First-principles data

[r2SCAN+rVV10] pristine TiN (100) facet, surface N atom (bonded to 5 Ti, and to B of the adsorbate; 0.1 Å above the adsorbate-free surface's top heavy atom) beside intact adsorbed BMe3, surface coverage 0.86 nm⁻²: shortest N–Ti bond = 2.16 Å, longest N–Ti bond = 2.26 Å, N–B(ads) bond length = 1.69 Å